{"compound": "Fe5Sn", "space_group": "P-3m1", "system": "(0001)-plane biaxial strain: -3%", "method": "r²SCAN", "cell volume per atom [Å³/atom]": 12.7}